Intact adsorbed acetylacetone (enol) on OH-terminated amorphous Al2O3 (7.2 OH nm⁻²) (surface concentration Γ = 0.90 nm⁻²) was studied in r2SCAN on r2SCAN+rVV10 geometries (remark: one small patch, and a learned potential made the glass; the surface is metastable, as it has a lower form), where its vacuum level with the adsorbate relative to that of the adsorbate-free surface equals -0.78 eV.
The adsorbed product of the step O-Hf(NEtMe)3* + H2 → O-HfH(NEtMe)2* + HNEtMe (earlier: Hf(NEtMe)4 binds at O-H and loses NEtMe as HNEtMe) on (101) face of alpha-cristobalite SiO2 carrying 4.9 hydroxyls per square nanometre as single silanols (surface concentration Γ = 0.61 nm⁻²) was studied in r2SCAN on r2SCAN+rVV10 geometries (remark: the product may have lower forms), where its vacuum level with the adsorbate relative to that of the adsorbate-free surface equals -0.32 eV.
Reacted hexafluoroacetylacetone (enol) (split into C5HF6O2 (on Hf) and H (on O)) on bare monoclinic HfO2(-111) (coverage 0.76 per nm²) was studied in r2SCAN on r2SCAN+rVV10 geometries (remark: other products may be lower), where its vacuum level with the adsorbate relative to that of the adsorbate-free surface equals -0.27 eV.
Intact adsorbed H2O2 on clean amorphous InGaZnO4 surface (surface concentration Γ = 0.86 nm⁻²) was studied in r2SCAN on r2SCAN+rVV10 geometries (remark: one small patch, and a learned potential made the glass; at best metastable, as a reacted form is lower), where its vacuum level with the adsorbate relative to that of the adsorbate-free surface equals -0.19 eV.